First-principles data

Formula & Space group & Method & Result \\
\hline
orthorhombic Ru2Si3 & - & r2SCAN & average electronic permittivity εel 18.67 \\
AgPbPr & P63mc & HSE06 & undoped thermopower S at 300 K with relaxation time inversely proportional to the DOS 31 μV/K; undoped thermopower S at 600 K with relaxation time inversely proportional to the DOS 65 μV/K; undoped thermopower S at 900 K with relaxation time inversely proportional to the DOS 60 μV/K \\